First-principles data

- BiGaTe (Cm), Sb_Te defect, site 2a at 0.25 0 0.68: r2SCAN+rVV10 with HSE06 band edges no. of unpaired electrons for defect charge 0 1, no. of unpaired electrons for defect charge -1 0.00